DFT results

formula, space group, system, functional, remark, surface energy [J/m²]
(001) Mg2GaSbN4 surface, "Pmn21, no. 31", -, r²SCAN, may be polar, 1.5
MoFe3Al6Si2, R-3m, (10-11) surface, r²SCAN, -, 1.6